[BEEF-vdW] tetragonal Cs2SnF2I4 in I4/mmm, #139: formation enthalpy = -1.68 eV per atom
[RPA@r2SCAN] TiHfN2 in R-3m (remark: doubtful: it includes the strain energy of another functional's geometry): formation enthalpy = -1.76 eV per atom